As1 Ge1 Rb1 (R3m, #160) by r²SCAN+rVV10 → effective mass of holes in the a–b plane 1.0 m0, effective mass of holes in the c direction 0.13 m0
Cs1 F3 O2 W1 (Imma, #74) by r²SCAN → a-axis hole effective mass 1.6 m0, effective mass of holes in the c direction 21 m0
C6H4Cl2N2NiS (Pmma) by r²SCAN+rVV10 → largest local spin moment inside an integration sphere 1.59 Bohr magnetons, mean spin splitting ⟨ΔE_s⟩ of the filled bands (topmost 1 eV) 0.003 eV, average spin splitting in the lowest 1 eV of unoccupied states 0.003 eV, energy by which the best altermagnetic configuration is favored over the best non-altermagnetic one 0.1 meV per magnetic atom
Ga1 Mn1 Ni2 (I4/mmm, #139) by r²SCAN → plasma frequency 6.73 eV, Fermi-surface rms average of v_F 7.69 ×10⁵ m/s, ρ_0 × λ 8.92 ×10⁻¹⁶ Ω m², lowest plasma frequency ω_p 6.07 eV, Drude plasma energy (maximum over directions) 7.90 eV, best-axis ρλ 5.66 ×10⁻¹⁶ Ω m²
Hf1 O5 Sr1 V1 (C2/c, #15) by r²SCAN+U → mean net atomic charge of Sr from Bader analysis 1.66 e, mean net atomic charge of Hf from Bader analysis 2.73 e, mean net atomic charge of V from Bader analysis 2.12 e, mean net atomic charge of O from Bader analysis -1.30 e
Pt9 Sc2 Ti1 (P4/mmm, #123) by r²SCAN → absorptive part ε_2 of the interband dielectric function averaged from 800 to 2500 nm 26
Cl6 Cs2 Pb1 (Fm-3m, #225) by r²SCAN+rVV10 shifted to the HSE06 gap → n_∞ 1.85, high-frequency dielectric constant ε_∞ 3.41, refractive index at 589 nm 1.93, direct absorption onset at α = 1 μm⁻¹ 2.74 eV, calculated absorption onset energy minus bandgap 0.31 eV, direct absorption onset at α = 10 μm⁻¹ 3.39 eV
Ni5 P3 Y1 (Cmcm, #63) by r²SCAN → mean net atomic charge of Y from Bader analysis 1.78 e, mean net atomic charge of Ni from Bader analysis 0.04 e, mean net atomic charge of P from Bader analysis -0.66 e
Bi1 Cd2 Na3 O6 (C2/m, #12) by r²SCAN → O 2p PDOS per atom integrated over occupied states 5.2, mean energy of the filled oxygen 2p states measured from the valence band edge -1.74 eV
K4Hf5O12 (P-3m1) by r²SCAN → Bader volume averaged over K sites 17.7 Å³, Bader volume averaged over Hf sites 10.5 Å³, Bader volume averaged over O sites 14.8 Å³
Ag1 Bi1 Cl6 Sr1 (P-31c, #163) by r²SCAN+rVV10 → electric field gradient V_zz at Ag 1.15 ×10²¹ V/m², EFG asymmetry parameter η at the Ag site 0.00, electric field gradient V_zz at Sr 2.53 ×10²¹ V/m², EFG asymmetry parameter η at the Sr site 0.00, absolute value of eQV_zz/h at the strontium nucleus 18.7 MHz, highest NQR transition frequency for Sr 3.11 MHz
Pd2 Sr1 Zn2 (I4/mmm, #139) by r²SCAN → interband part of Im ε(ω) at a photon energy of 3 eV 6.5, interband part of Im ε(ω) at a photon energy of 5 eV 4.0